Computed values

crystal, space group, system, method, result
Mg2PbZnSe4, Pm, -, TM, median energy of the optical transitions 4.692 eV
A15 Cr3Rh, Pm-3n, +0.5% (001) biaxial strain, DFT (r2SCAN), density 8.816 g/cm³; mean distance to the nearest neighbour 2.361 Å; shortest distance from Rh to its first shell of neighbours 2.566 Å; longest distance from Rh to its first shell of neighbours 2.578 Å; strain normal to the (001) plane -0.357 %